{"formula": "TiMoS4", "sg": "P-6m2", "case": "-1.5% uniaxial strain along [1-100]", "xc": "rev-vdW-DF2", "E(ε) − E(0) [meV/atom]": 2.209, "uniaxial tensile stress (negative in compression) [GPa]": -2.469}
{"formula": "HfVSiGe", "sg": "No. 25", "case": "(001) plane strained biaxially by +1.2%", "xc": "GGA-PBEsol", "lattice parameter a [Å]": 2.997, "b [Å]": 8.421, "unit cell dimension c [Å]": 5.032, "density ρ [g/cc]": 8.633, "mean distance to the closest neighbouring atom [Å]": 2.632, "smallest first-neighbour distance of hafnium [Å]": 2.841}
{"formula": "Na2Mg2CS", "sg": "No. 99", "case": "(001) plane strained biaxially by +1.5%", "xc": "PW91", "theoretical energy gap [eV]": 0.6}
{"formula": "Sr2ZrNbO6", "sg": "No. 123", "xc": "r2SCAN+rVV10", "heat of formation [eV atom⁻¹]": -3.4}